First-principles data

zirconium at the (20-21)[1-210] symmetric tilt grain boundary in hcp ruthenium, one solute atom per 0.72 nm² by r²SCAN (remark: this method missed its lab check) → minimum segregation energy over all sites, relative to a substitutional site in bulk Ru (negative if bound) -0.99 eV
Zr at the coincidence interface of Ru(0001) with Si-terminated 3C-SiC(111), one solute atom per 0.76 nm², matched at 4:3 surface cells, rotated by 30°, SiC strained by 1.4% and 1.4% by GGA-PBEsol (remark: not checked against measurements; an idealized interface, with no sites tried inside the SiC) → minimum segregation energy over all sites, relative to a substitutional site in bulk Ru (negative if bound) -1.62 eV
interfacial F at coincident Ru(0001)/TiN(001), one solute atom per 1.01 nm², matched at 16:11 surface cells, rotated by 4.3°, TiN strained by 3.1% and -0.2% by RPBE (remark: not checked against measurements; an idealized interface, with no sites tried inside the TiN) → minimum segregation energy over all sites, relative to a substitutional site in bulk Ru (negative if bound) -3.46 eV
Re at the coincidence interface of Ru(0001) with bcc Ta(110), substituting on the most open Ru site, one solute atom per 0.76 nm², matched at 6:5 surface cells, rotated by 19.5°, Ta strained by 0.2% and -1.8% by r²SCAN (remark: not checked against measurements; an idealized interface, with no sites tried inside the Ta) → segregation energy relative to a substitutional site in bulk Ru (negative = favorable segregation) 0.26 eV
Zn at the coincidence boundary between Ru (0001) and trigonal α-quartz SiO2 (0001) terminated by O, one solute atom per 0.82 nm², matched at 13:4 surface cells, rotated by 13.9°, SiO2 strained by -0.9% and -0.9% by r²SCAN (remark: not checked against measurements; an idealized interface, with no sites tried inside the SiO2; may depend strongly on the coverage) → minimum segregation energy over all sites, relative to a substitutional site in bulk Ru (negative if bound) -1.28 eV